DFT results

Calculations on SnHgSeTe [Pm, monoclinic] (-0.8% biaxial strain in the (100) plane) with rVV10 yield a lattice constant a of 4.373 Å, a lattice constant b of 4.295 Å, a lattice constant c of 12.43 Å, a density of 7.481 g/cm³, a mean distance to the nearest neighbour of 2.953 Å and a shortest distance from Te to its first shell of neighbours of 3.024 Å. With DFT (PBEsol), we obtain for LiMg2Mn3O8 [R3m, rhombohedral] (-3.6% biaxial strain in the (0001) plane) a calculated band gap of 0.00 eV. With r2SCAN meta-GGA, we obtain for PdMg [R-3m] (remark: doubtful) a mean Fermi velocity of 9.355 10⁵ m/s. With DFT (PBEsol), we obtain for KAs4O6I [P6/mmm] a hole mass (harmonic mean over directions) of 0.826 m_e. With r2SCAN meta-GGA, we obtain for V4Ni4PbSi3 [P-43m] (remark: doubtful: it includes the strain energy of another functional's geometry) an energy of formation of -0.21 eV/atom. With DFT (PBEsol), we obtain for Sb3N5 [Imm2, orthorhombic] (remark: doubtful: it relaxed to a cell whose proportions differ from the given one's by over 8%) a volume of 12.8 Å³/atom. With DFT (PBEsol), we obtain for Mg4CuSe5 [I4/mmm, tetragonal] (+1.5% biaxial strain in the (001) plane, other dimensions held) a density of states within about 0.2 eV of the Fermi level of 0.330 states/eV per atom, an energy relative to the unstrained cell of 4.332 meV/atom and a mean in-plane stress, positive in tension of 2.277 GPa. With SevenNet-l3i5 (machine-learned potential), we obtain for VMn2 [P6_3/mmc, hexagonal] a shear modulus (Hill average) of 80.76 GPa, a Young's modulus (Hill average) of 218.1 GPa, an elastic constant C11 of 379.4 GPa, an elastic constant C12 of 210.8 GPa, an elastic constant C13 of 170.3 GPa and an elastic constant C33 of 337.4 GPa. With MACE-MPA-0 (machine-learned potential), we obtain for Ni3Ru4 [I4/mmm] a bulk modulus of 244 GPa. Calculations on Ca3MnRhO6 [C2/c, monoclinic] with r2SCAN meta-GGA yield a largest spin moment on one atom of 3.730 μB. Calculations on Ni3Al4 [C2/m, monoclinic] (+2% uniaxial strain along [010]) with MEAM (force field) (remark: doubtful: it relaxed to a cell whose proportions differ from the given one's by over 8%) yield an energy relative to the unstrained cell of 2.130 meV/atom and a uniaxial stress, positive in tension of 2.482 GPa. With r2SCAN meta-GGA, we obtain for NaMn3O2F6 [P2_1/c, monoclinic] a net moment of 1.00 μB/atom.